Calculated properties

Task: estimate the r²SCAN-D4/SMD//B3LYP-D4 result for Si–N bond cleavage in Si(CH3)3-NHSiH3 (SiCN cluster model) by HO2⁻ in aqueous solution with the anion's O–O bond left intact (3 further explicit waters, etchant at 1 mol/L, direct path with no adduct) (remark: this method missed its lab check; the change with temperature is unreliable; ωB97M-V's Si-N barriers are far below those from measured etch rates).
Answer: log10(k_Eyring/s⁻¹) per bond at 80 °C with 1 mol/L etchant 0.3

Q: What does r²SCAN+rVV10 give for antipolar orthorhombic HfO2 (Pbca) with 6.25% of the cations replaced by Sc and 3.12% of the anions by H (stress-free, one quasi-random Hf30Sc2O62H2 cell) (remark: not checked against measurements)?
A: The smallest of the three pseudocubic lattice parameters is 4.989 angstrom, the intermediate-length cell edge in the pseudocubic setting is 5.052 angstrom and the longest pseudocubic axis is 5.211 angstrom.